Computed values

At the PBEsol on HSE06 geometries level, Li on Ga's site next to interstitial Li in β-Ga2O3 in C2/m (charge 0, spin 1/2, on the Ga site with 4 O at a mean 1.84 Å, about C1 symmetry, nucleus: Ga with 4 O at 1.82 to 1.86 Å, 3.31 Å from the atom with the most spin) (remark: a lower, rearranged state exists) shows a ⁶⁹Ga quadrupole coupling constant of 16.1 MHz and a N↑ − N↓ in the atom's Voronoi cell of -0.001 electrons. According to r²SCAN on HSE06 geometries, Mn on Ga's site next to S on N's site in wurtzite GaN in P63mc (charge 0, spin 5/2, about Cs symmetry, nucleus: Ga with 4 N at 1.90 to 1.96 Å, 3.22 Å from the atom with the most spin, mean of 2 alike) has a ⁶⁹Ga quadrupole coupling constant of -11.5 MHz and a N↑ − N↓ in the atom's Voronoi cell of 0.012 electrons.